DFT results

tetragonal Y3Ni2Cu (P4/mmm) was studied in DFT (PBEsol), where its lowest ω_opt(Γ) (< 0 if imaginary) equals 62.88 1/cm.
Within DFT (PBEsol), rhombohedral ordered Cs2Se0.5Te0.5 (R-3m) is found to have a lowest ω_opt(Γ) (< 0 if imaginary) of 26.99 1/cm, an ε_∞ (isotropic average) of 3.674, a long-wavelength index of refraction (isotropic average) of 1.917 and a n_e − n_o of 0.003.
orthorhombic Fr3CsPt2H4 (Amm2) (+3% biaxial strain parallel to (100)) was studied in DFT (PBEsol), where its lowest ω_opt(Γ) (< 0 if imaginary) equals 14.19 1/cm.
Within HSE06 hybrid DFT, orthorhombic Mo2Pd5Ir (Amm2) (under +3.38% shear between [100] and [001]) is found to have a lowest ω_opt(Γ) (< 0 if imaginary) of 49.11 1/cm.